Simulation summary

Crystal, Functional, Remark, Result
isolated Rh adatom on 1 ML pseudomorphic Ru/Rh(111), GGA-PBEsol, not checked against measurements; the added element's arrangement is assumed, "ΔE_hop, easy direction 0.376 eV"
"Mo/Pd(2 ML)/Ru(0001) (single adatom, pseudomorphic film)", r²SCAN+rVV10, not checked against measurements; functionals disagree on its spin; the added element's arrangement is assumed, "ΔE_hop, easy direction 0.106 eV"
one Ni atom adsorbed on two epitaxial Ni monolayers constrained to the in-plane lattice of their Co(0001) substrate, r²SCAN+rVV10, not checked against measurements; the added element's arrangement is assumed, "ΔE_hop, easy direction 0.106 eV"
Co monomer on Mo(110), r²SCAN+rVV10, this method missed its lab check on barriers; functionals disagree on its spin, "ΔE_hop, easy direction 0.387 eV"
single Cu adatom on Cu(111) with a 3:1 Cu:Ge mixed surface layer, r²SCAN+rVV10, not checked against measurements; the added element's arrangement is assumed, "ΔE_hop, easy direction 0.108 eV"
isolated tungsten adatom on the clean (0001) face of alpha-phase Al2O3, r²SCAN+rVV10, this method missed its lab check on barriers; assumes that the spin changes freely along the path, "ΔE_hop, easy direction 0.880 eV"
Fe_1 on monolayer MoS2, GGA-PBEsol, the same calculation in r2SCAN+rVV10 missed its lab check on barriers, "ΔE_hop, easy direction 0.860 eV"
single Pt adatom on a pseudomorphic Pt monolayer on Ir(111), r²SCAN+rVV10, not checked against measurements; the added element's arrangement is assumed, "ΔE_hop, easy direction 0.269 eV"
a single Mo adatom on Ag(100), RPBE, the same calculation in r2SCAN+rVV10 missed its lab check on barriers, "ΔE_hop, easy direction 0.457 eV; energy barrier for the exchange mechanism with a surface atom 0.423 eV"
"lone Ni ad-atom directly on AlN(10-10), with no layer in between", GGA-PBEsol, the same calculation in r2SCAN+rVV10 missed its lab check on barriers; functionals disagree on its spin, "ΔE_hop, easy direction 0.197 eV; adatom migration barrier for hopping in the second most favourable direction 1.541 eV"
Mn_1 on monolayer WSe2, HSE06//r²SCAN+rVV10, the same calculation in r2SCAN+rVV10 missed its lab check on barriers, "ΔE_hop, easy direction 0.008 eV"
single Mo adatom on In-substituted Ta(110) (In in 1/4 of the top layer), RPBE, not checked against measurements; the added element's arrangement is assumed, "ΔE_hop, easy direction 1.575 eV; energy barrier for the exchange mechanism with a surface atom 0.807 eV"
adsorbed N monomer on clean θ-TaN(0001) (Ta-terminated), RPBE, the same calculation in r2SCAN+rVV10 missed its lab check on barriers, "ΔE_hop, easy direction 0.554 eV"
single N atom adsorbed on graphene, GGA-PBEsol, the same calculation in r2SCAN+rVV10 missed its lab check on barriers, "ΔE_hop, easy direction 1.050 eV"
"lone Rh ad-atom directly on InP(110), with no layer in between", rev-vdW-DF2, "the same calculation in r2SCAN+rVV10 missed its lab check on barriers; it lies within the top layers, so is no ordinary adatom", "ΔE_hop, easy direction 0.482 eV; adatom migration barrier for hopping in the second most favourable direction 1.476 eV"
a single Mn adatom on monolayer 1T-HfS2, HSE06//r²SCAN+rVV10, the same calculation in r2SCAN+rVV10 missed its lab check on barriers; the program warned about an electronic state; may depend on the cell and k-mesh, "ΔE_hop, easy direction 0.516 eV"
Ta monomer on Pt(111), r²SCAN+rVV10, this method missed its lab check on barriers; the program warned about an electronic state, "ΔE_hop, easy direction 0.246 eV"
"Mo/Ta(2 ML)/W(110) (single adatom, pseudomorphic film)", r²SCAN+rVV10, not checked against measurements; the added element's arrangement is assumed, "ΔE_hop, easy direction 0.462 eV"
a single Ir adatom on bare InAs(110), HSE06//r²SCAN+rVV10, "the same calculation in r2SCAN+rVV10 missed its lab check on barriers; the adatom is metastable, as it's lower once it enters or rearranges the surface; it may sink or react before it hops; it lies within the top layers, so is no ordinary adatom; probably depends on the cell's size", "ΔE_hop, easy direction 0.562 eV"
"lone F ad-atom directly on TiN(100), with no layer in between", RPBE, the same calculation in r2SCAN+rVV10 missed its lab check on barriers; the program warned about an electronic state, "ΔE_hop, easy direction 0.926 eV"
a single Mg adatom on bare MgO(100), rev-vdW-DF2, the same calculation in r2SCAN+rVV10 missed its lab check on barriers, "ΔE_hop, easy direction 0.166 eV"
isolated Ru adatom on Ti(0001) under 1.5% biaxial compressive strain, GGA-PBEsol, not checked against measurements; the program warned about an electronic state, "ΔE_hop, easy direction 0.335 eV"
a single Cu adatom on bare ZrN(100), RPBE, the same calculation in r2SCAN+rVV10 missed its lab check on barriers; the program warned about an electronic state, "ΔE_hop, easy direction 0.029 eV"
"lone N ad-atom directly on GaN(10-10), with no layer in between", r²SCAN+rVV10, "this method missed its lab check on barriers; the adatom is metastable, as it's lower once it enters or rearranges the surface", "ΔE_hop, easy direction 1.601 eV"